NiAl3 in Pnma, (001) surface, 9.6 Å film | BEEF-vdW | density of states within about 0.2 eV of the Fermi level: 0.353 states/eV per atom
Sc$_4$RhGa$_3$ intermetallic, film, in (110) orientation,, film thickness ~9 Å | HSE | density of states within about 0.2 eV of the Fermi level: 0.538 states/eV per atom